First-principles data

r²SCAN+rVV10 predicts that Na2LiAuTe2 (Pmc21) has a maximum Brillouin figure of merit n⁷p²/(ρv) of 3253.7 10⁻⁹ m² s/kg, a pressure dependence of the mean index of refraction d⟨n⟩/dP of 49.90 10⁻³ per GPa, a stress-optical constant C_max of 80 per TPa and a highest AO figure of merit for longitudinal acoustic waves of 483.3 10⁻¹⁵ s³/kg.

r²SCAN+rVV10 gives Cs2Br3Cl3 (#160) a maximum Brillouin figure of merit n⁷p²/(ρv) of 1142 10⁻⁹ m² s/kg, a pressure dependence of the mean index of refraction d⟨n⟩/dP of 51.25 10⁻³ per GPa, a stress-optical constant C_max of 54.2 per TPa and a highest AO figure of merit for longitudinal acoustic waves of 110.81 10⁻¹⁵ s³/kg.